Task: estimate the r²SCAN result for AgBi$_{4}$F$_{13}$ (I$\bar{4}$, tetragonal).
Answer: isochoric specific heat at 298 K 0.340 J/(g K)

Q: What does r2SCAN+U give for LiNi2P3O10 (P21/m)?
A: The isochoric specific heat at 298 K is 0.683 J/(g K).

Q: What does r2SCAN+rVV10 give for CsGdCdSe$_{3}$ (Cmcm, orthorhombic)?
A: The isochoric specific heat at 298 K is 0.227 J/(g K).

Q: What does r2SCAN+rVV10 give for BaSr$_{2}$Bi$_{2}$ (P$\bar{3}$m1, trigonal)?
A: The isochoric specific heat at 298 K is 0.168 J/(g K).

Task: estimate the r2SCAN+rVV10 result for Al2TeSe2 (I41md).
Answer: isochoric specific heat at 298 K 0.332 J/(g K)

Q: What does r²SCAN give for Al$_{2}$(SeO$_{4}$)$_{3}$ (R$\bar{3}$, rhombohedral)?
A: The isochoric specific heat at 298 K is 0.600 J/(g K).

Task: estimate the r²SCAN result for CaLaGa$_{3}$S$_{7}$ (P2$_{1}$, monoclinic).
Answer: isochoric specific heat at 298 K 0.441 J/(g K)

Task: estimate the r²SCAN result for luzonite Ga$_{3}$AlAs$_{4}$.
Answer: isochoric specific heat at 298 K 0.341 J/(g K)